Calculated properties

| crystal | symmetry | case | theory | result |
|---|---|---|---|---|
| ordered Zn₀.₅Hg₀.₅I₂ | No. 115 | uniaxial strain ε = -2.4% along [100] | DFT-LDA | volume per atom 35.6 Å^3/atom |
| V6Mn2Fe9B5 | Cm | - | DFT (PBE) | lattice parameter a 10.75 angstrom; lattice constant b 7.514 angstrom; c-axis lattice parameter 6.501 angstrom; β (conventional cell) 120.3 deg |
| BaPbTi2O6 | Amm2 | - | RPBE | calculated lowest direct band-gap energy E_dir 2.980 eV |
| Co4GeSi3 | R3 | +1% uniaxial strain along [11-20] | SevenNet-0 (machine-learned potential) | strain energy per atom 0.734 meV per atom; σ_uniaxial (tensile > 0) 2.059 GPa |